Computed values

*MoO$_2$I$_2$ → *MoO$_2$I + *I on Mo(110) predosed with zinc to 14.3 atoms nm⁻² (1.12 nm² cell) was studied in rev-vdW-DF2, where its breaking Mo-I bond distance at the TS equals 3.50 Å, its imaginary frequency of the transition state (magnitude, rigid slab) equals 26 cm^-1, its net adsorbate charge at the transition state from Bader analysis equals -1.23 e and its ΔE$_{ZPE}$‡ for the forward reaction equals 0.00 eV.